PET-OMat-S (machine-learned potential) gives NbPt2 (space group Fd-3m) a frequency of the lowest Γ-point optical mode (negative values denote imaginary frequencies) of -77.00 cm^-1. SevenNet-l3i5 (machine-learned potential) predicts that orthorhombic W5Ir (space group Cmmm, orthorhombic) has a frequency of the lowest Γ-point optical mode (negative values denote imaginary frequencies) of 50.68 cm^-1.